Simulation summary

## monoclinic RhPt₅B₃ (C2/m)
r2SCAN results
L*: 74
CIE a*: 1
yellowness (b*): 7
C* value in CIELAB color space: 7

## Sr2Pd5As2 (P4/mmm)
r2SCAN results
L*: 71
CIE a*: -2
yellowness (b*): -3
C* value in CIELAB color space: 4

## Sr2Mg3Zn (R-3m)
r2SCAN results
L*: 89
CIE a*: -3
yellowness (b*): 16
C* value in CIELAB color space: 16

## tetragonal Pd₆CuZn (P4/mmm)
r2SCAN results
L*: 84
CIE a*: 1
yellowness (b*): 1
C* value in CIELAB color space: 2

## rhombohedral GaHf₄Se₈ (R3̄m)
r2SCAN+rVV10 results
L*: 68
CIE a*: -6
yellowness (b*): -3
C* value in CIELAB color space: 7

## tetragonal Nb₃WMo₄ (P4/mmm)
r2SCAN results
L*: 79
CIE a*: 3
yellowness (b*): -3
C* value in CIELAB color space: 4

## orthorhombic TaWNi₆ (Pmm2)
r2SCAN results
L*: 81
CIE a*: 0.00
yellowness (b*): 0.00
C* value in CIELAB color space: 0.00

## tetragonal Sc₄Ga₂O (I4/mmm)
r2SCAN results
L*: 75
CIE a*: 2
yellowness (b*): 3
C* value in CIELAB color space: 4